DFT results

formula & symmetry & functional & volume [Å³/atom] \\
\hline
SnGeSb2Te5 & R3m & rev-vdW-DF2 & 32.0 \\
In3GaTe4 & I422 & r²SCAN & 32.2 \\